Computed values

Task: estimate the r2SCAN+rVV10 result for an unsupported 4-cation-layer ZrO₂ (011) slab cleaved from the monoclinic P21/c phase (pristine surface) (remark: not checked against measurements).
Answer: surface stress f along the 5.13 Å cell axis (f > 0 for tension) -1.90 N/m, surface stress perpendicular to the 5.13 Å cell edge (tensile positive) 1.72 N/m and absolute off-diagonal component of the surface stress tensor, with one axis along the 5.13 Å cell edge 0.44 N/m